Simulation summary

Compound, Symmetry, Method, Volume [Å³/atom]
chalcopyrite LiInTe2, I-42d, r2SCAN, 33
Ti4N, Pm-3m, WC, 14